DFT results

a mean-field microkinetic model on optB88-vdW//rev-vdW-DF2 (worse than guessing on published processes) predicts that thermal ALD of RuAl on Al-terminated RuAl(100) from RuCp2, then Al(CH3)3 (doses: 10 Pa for 2 s then 100 Pa for 10 s, with 5 s purges) (remark: this model missed its lab check; the model has no sink for the precursor's carbon, so any that stays limits growth; no growth of RuAl, with solid C favoured; that may be false, as this functional puts deposition too far uphill; not yet steady) has a net Al growth per cycle (200 °C) of 0.0090 atoms/nm², a net Ru growth per cycle (200 °C) of 0.00 atoms/nm², a net Al growth per cycle (300 °C) of 0.059 atoms/nm² and a net Ru growth per cycle (300 °C) of 0.017 atoms/nm².
r²SCAN-D4//ωB97X-D3(BJ) gives the reactant complex of the gas-phase abstraction TiF4 + SiH3 → TiF3 + SiH3F (doublet) (remark: not checked against measurements) an enthalpy at 298 K relative to the separated reactants of -8.9 kJ/mol.